{"compound": "Ca1 Hf1 O8 Sr5", "space_group": "Immm", "method": "DFT (r2SCAN)", "average nearest-neighbor distance around Ca (CN = 6) [Å]": 2.482}
{"compound": "CaMg3CuSe5", "space_group": "Imm2", "method": "DFT (r2SCAN)", "average nearest-neighbor distance around Ca (CN = 6) [Å]": 2.868}
{"compound": "Ca2 Ni3 O8", "space_group": "C2/m", "method": "hybrid DFT (HSE06)", "average nearest-neighbor distance around Ca (CN = 6) [Å]": 2.327}
{"compound": "SrCa2V2O8", "space_group": "C2/m", "method": "hybrid DFT (HSE06)", "average nearest-neighbor distance around Ca (CN = 6) [Å]": 2.462, "average nearest-neighbor distance around Sr (CN = 6) [Å]": 2.555}
{"compound": "Ca2Co3O8", "space_group": "C2/m", "method": "DFT (r2SCAN)", "average nearest-neighbor distance around Ca (CN = 6) [Å]": 2.326}
{"compound": "Ca3 O6 Sr1 Y2", "space_group": "Cm", "method": "DFT (r2SCAN)", "average nearest-neighbor distance around Ca (CN = 6) [Å]": 2.420, "average nearest-neighbor distance around Sr (CN = 6) [Å]": 2.513}
{"compound": "Ca3 Ge2 S8 Sr1", "space_group": "C2", "method": "hybrid DFT (HSE06)", "average nearest-neighbor distance around Ca (CN = 6) [Å]": 2.885, "average nearest-neighbor distance around Sr (CN = 6) [Å]": 2.994}